Calculated properties

Compound, Space group, System, Functional, Bond length r(N–Ta) in the defect centre [angstrom]
orthorhombic HfO2 (hafnium oxide), No. 29, "N–Ta complex (N_O–Ta_Hf), C1-symmetric defect at the 4-fold O site, q = 0", PBEsol at r2SCAN's lattice, 1.976